r²SCAN predicts that the (001) facet of tetragonal Au2Ag intermetallic (I4/mmm) (d_slab = 18.4 Å) has a near-Fermi-level density of states (DOS, window half-width ≈ 0.2 eV) of 0.270 states/eV per atom.
r²SCAN predicts that a substitutional vanadium impurity at the Pb site in tetragonal PbSe2 (lead selenide) (I4/mcm) (25% V doping) (remark: doubtful: the moment doesn't fit the electron count, so bands are partly filled on this k-mesh) has a computed energy gap between occupied and unoccupied states of 0.000 eV.
PBEsol predicts that a substitutional Pd impurity at the Ge site in half-Heusler GePtTi (F-43m) (1 of 8 replaced) has a substitution energy E_sub of 2.57 eV.
PET-OMAD-S (machine-learned potential) predicts that monoclinic Cd2Hg2MgSe10Zn5 (Pm) has an average volume per atom of 25.1 Å3/atom.
r2SCAN+D3(BJ) gives the (11-20) facet of trigonal Cd2Mg2S3Te (P3m1) (d_slab = 4.2 Å) an electron affinity χ of 3.16 eV.
r²SCAN gives a two-dimensional crystal of PtSe3TeV an a-axis length of 3.671 Å, a b-axis lattice constant of 6.052 Å and a distance between the outermost atomic planes of 3.298 Å.
LDA gives the neutral C self-interstitial in triclinic CuN3C3H4Cl (P-1) (24-atom supercell, referenced to the pure elements) (remark: doubtful: it includes the strain energy of another functional's geometry) a formation enthalpy of 3.83 eV.
HISS predicts that the (11-20) surface of BaCo2F6 (P-31m) (10.6 Å film) has an IP of 7.88 eV.
vdW-DF2 gives a substitutional W impurity at the Nb site in tetragonal Zr4NbAu3 intermetallic (P4/mmm) (1 of 4 replaced) a near-Fermi-level density of states (DOS, window half-width ≈ 0.4 eV) of 1.108 states/eV per atom.
PBEsol gives a neutral Br vacancy in Li2ClBr (P-4m2) (32-atom cell, from the pure elements) a formation enthalpy of 4.24 eV.
PBEsol predicts that Li6Ce2Bi3As (Cm) has a largest on-site spin moment of 0.912 μB, a ΔE_mix vs. P-3m1 Li3CeAs2 and P-3m1 Li3CeBi2 of 17.36 meV atom⁻¹, a near-Fermi-level density of states (DOS, window half-width ≈ 0.4 eV) of 1.668 states/eV per atom and a spin polarization near the Fermi level of 74.80 %.
PBEsol predicts that the (100) facet of orthorhombic Hf2IrSi2 (hafnium iridium silicide) (Immm) (d_slab = 3.8 Å) has a workfunction of 4.46 eV.
SevenNet-l3i5 (machine-learned potential) predicts that monoclinic Pd6Au2Ag intermetallic (C2/m) has a bulk modulus B of 153 GPa.
HSE06 predicts that a neutral vacancy on the Rh sublattice (10-fold site) in hexagonal HfRhSn intermetallic (P-62c) (36-atom supercell, referenced to the pure elements) (remark: doubtful: it includes the strain energy of another functional's geometry) has a formation enthalpy of 3.28 eV.
PBEsol predicts that Al2TaNbO8 (P2) has a formation energy of -2.98 eV/atom.
PBEsol predicts that tetragonal Ti3Fe2Ga intermetallic (P4/mmm) has a lowest Γ-point phonon frequency excluding acoustic modes (imaginary reported as negative) of 96.62 1/cm.
r2SCAN+D4 gives C substituting for As in Ga3Al3As2Sb4 (Pmm2) (1 in 8) (remark: doubtful) a substitution energy E_sub of 2.44 eV.
HSE06 gives a neutral vacancy on the Be sublattice in tetragonal BeCu2Cl4 (beryllium copper chloride) (I-42m) (35-atom supercell, referenced to the pure elements) (remark: doubtful: it includes the strain energy of another functional's geometry) a formation enthalpy of 4.63 eV.
optB86b-vdW predicts that MgBeSi2As2P2 (C2) (remark: doubtful: it includes the strain energy of another functional's geometry) has a ΔE_mix vs. I-4 MgBeSi2As4 and I-4 MgBeSi2P4 of 6.324 meV atom⁻¹.
r²SCAN predicts that rhombohedral MgYRh4Sb2 (magnesium yttrium rhodium antimonide) (R-3m) has a near-Fermi-level density of states (DOS, window half-width ≈ 0.2 eV) of 0.522 states/eV per atom.
LDA predicts that a neutral Zr-on-Hf antisite defect (5-fold site) in a sheet of Hf4S8Te2Zr (30-atom supercell, referenced to the pure elements) (remark: doubtful: it includes the strain energy of another functional's geometry) has a formation enthalpy of -0.03 eV.
r²SCAN predicts that a neutral vacancy on the N sublattice (site 3 of 4) in trigonal In6GaAlN8 (indium gallium aluminum nitride) (P3m1) (32-atom supercell, referenced to the pure elements) has a formation enthalpy of 2.14 eV.
HSE06 gives a neutral Sn vacancy in Zr3Nb2Sn3 (P63/mcm) (32-atom cell, from the pure elements) (remark: doubtful: it includes the strain energy of another functional's geometry) a formation enthalpy of 4.02 eV.
HSE03 predicts that the (0001) facet of hexagonal Fe3As (iron arsenide) (P63/mmc) (d_slab = 10.5 Å) (remark: doubtful: it includes the strain energy of another functional's geometry) has a γ_surf of 1.16 J/m2.